Computed values

LDA gives CoNiBe2 (space group Fm-3m, cubic) (compare: elements) a volume in the local-density approximation of 8.20 Å³ per atom and an energy of formation ΔE_f (DFT-LDA) of -0.468 eV/atom. r2SCAN predicts that Sc2Ti5MoN8 (space group C2/m, monoclinic) has a theoretical band gap of 0.0 eV. HSE06 gives NbVO4 (space group Pbcn, orthorhombic) a theoretical band gap of 1.9 eV. r2SCAN+U predicts that PbCu2O4 (space group I41/a, tetragonal) has a bulk elastic modulus of 154 GPa.